## a free-standing (101) film of 6 cation layers cut from tetragonal (P42/nmc) HfO2, indexed on a 3.6 × 3.6 × 5.2 Å cell, bare, doped with 1 Ce for Hf per 45 Å² cell, dopants in the outermost cation layer
LDA on r²SCAN+rVV10 geometries results
remark: the same calculation in r2SCAN+rVV10 missed its lab check; the doped film is only metastable
segregation energy from the film's middle (negative if favorable): -1.139 eV per Ce